Simulation summary

cubic ScNiP (F-43m); derived from perturbation theory for the dielectric response (r²SCAN); largest principal refractive index: 3.89; mean Born charge of Ni: -2.53 e
tetragonal Sc2Cu4As5 (I4/mmm); r²SCAN+rVV10; energy of formation: -0.57 eV per atom
rhombohedral Zr2CO (R-3m); r2SCAN; phonon-limited resistivity at 300 K along the best direction in r2SCAN: 13.00 μΩ cm; ratio of the highest to the lowest resistivity by direction in r2SCAN: 3.35; phonon-limited resistivity at 77 K by Ziman's formula in r2SCAN: 1.43 μΩ cm; rise of the phonon-limited resistivity with temperature at 300 K in r2SCAN: 0.424 % per K; Drude lifetime of the electrons at 300 K in r2SCAN: 8.4 fs; plasma energy in r2SCAN: 5.85 eV
orthorhombic LiBeB (Pnma); r²SCAN, for the best-conducting or the mean polarisation (remark: above a zero of ε1 at 0.86 eV that is too damped to count); energy of the lowest plasmon for the best-conducting or the mean polarisation: 16.99 eV